According to r²SCAN, Heusler Co2MnSb (Fm-3m, cubic) has a L* (CIELAB colour) of 75, an a* value of -6, a CIELAB b* (+ yellow, − blue) of -3 and a metric chroma C*ab of 6.